Calculated properties

| formula | space group | system | method | work function [eV] |
|---|---|---|---|---|
| Ga<sub>3</sub>Mn<sub>5</sub> | P4/mmm, tetragonal | (112)-oriented surface | DFT (r2SCAN) | 4.49 |
| Cr<sub>2</sub>YB<sub>6</sub> | Immm, orthorhombic | (121)-oriented surface, ISPIN = 1 | DFT (r2SCAN) | 4.35 |
| In<sub>3</sub>AuPd<sub>5</sub> | P6<sub>3</sub>/mcm, hexagonal | (10-10)-oriented surface | DFT (r2SCAN) | 4.56 |
| RuTcZr<sub>2</sub> | Fm-3m, cubic | (111)-oriented surface | DFT (r2SCAN) | 3.75 |
| Fe4Pt5 | I4/mmm | (211) surface | DFT (r2SCAN) | 4.72 |
| Ti3Pt7 | C2/m | (510) surface | DFT (r2SCAN) | 5.01 |
| W<sub>2</sub>Si | I4/mcm, tetragonal | (112)-oriented surface | DFT (r2SCAN) | 4.29 |
| La5Sb4Br | Immm | (010) surface | r²SCAN+rVV10 | 3.07 |
| AlNb | Cmmm, orthorhombic | (010)-oriented surface | DFT (r2SCAN) | 4.04 |
| ZrPdGa2 | Pnma | (110) surface | DFT (r2SCAN) | 4.18 |
| CoS2 | Pa-3 | (110) surface | DFT (r2SCAN) | 5.44 |
| Al2IrO6 | P42/mnm | (110) surface | DFT (r2SCAN) | 6.92 |
| Ti3Al7 | C2/m | (11-2) surface | DFT (r2SCAN) | 4.38 |
| Li8In3 | R-3m | (10-14) surface | DFT (r2SCAN) | 3.05 |
| InCdY<sub>2</sub> | Fm-3m, cubic | (331)-oriented surface | DFT (r2SCAN) | 3.57 |
| MnSi<sub>2</sub>Se<sub>4</sub> | R-3m, rhombohedral | (0001)-oriented surface | r²SCAN+rVV10 | 4.69 |
| Al<sub>2</sub>AuTh | Cmcm, orthorhombic | (132)-oriented surface | DFT (r2SCAN) | 3.77 |
| AgPSe | Pnma | (211) surface | DFT (r2SCAN) | 5.28 |
| scandium dodecaboride (ScB<sub>12</sub>) | Fm-3m, cubic | (110)-oriented surface | r²SCAN+rVV10 | 4.05 |
| AgNiLa | Cmcm, orthorhombic | (111)-oriented surface, ISPIN = 1 | DFT (r2SCAN) | 3.03 |
| alpha-ZrSi | Pnma | (211) surface | DFT (r2SCAN) | 3.70 |
| gadolinium ditelluride (GdTe<sub>2</sub>) | P4/nmm, tetragonal | (211)-oriented surface | DFT (r2SCAN) | 4.96 |
| InPdSc<sub>2</sub> | Fm-3m, cubic | (311)-oriented surface | DFT (r2SCAN) | 3.64 |
| Hf2Ti3Si4 | P21/c | (102) surface | DFT (r2SCAN) | 4.05 |
| Ti<sub>2</sub>ZrGe | P4<sub>2</sub>/n, tetragonal | (121)-oriented surface | DFT (r2SCAN) | 4.00 |
| shandite-type In<sub>2</sub>Ni<sub>3</sub>S<sub>2</sub> | - | (0001)-oriented surface, ISPIN = 1 | DFT (r2SCAN) | 4.75 |
| Cu<sub>2</sub>Ta<sub>3</sub> | I4/mmm, tetragonal | (112)-oriented surface | r²SCAN+rVV10 | 4.36 |
| Nb<sub>6</sub>Mg<sub>3</sub>O<sub>11</sub> | P-3m1, trigonal | (0001)-oriented surface | r²SCAN+rVV10 | 3.28 |
| PtLa<sub>3</sub>I<sub>3</sub> | I4<sub>1</sub>32, cubic | (211)-oriented surface | r²SCAN+rVV10 | 3.02 |
| Al<sub>4</sub>NiMg | Pmma, orthorhombic | (012)-oriented surface, ISPIN = 1 | DFT (r2SCAN) | 4.16 |
| V<sub>2</sub>Ti<sub>2</sub>C<sub>3</sub> | R-3m, rhombohedral | (10-17)-oriented surface | r²SCAN+rVV10 | 4.46 |
| GaSc<sub>3</sub>N | Pm-3m, cubic | (110)-oriented surface | r²SCAN+rVV10 | 2.81 |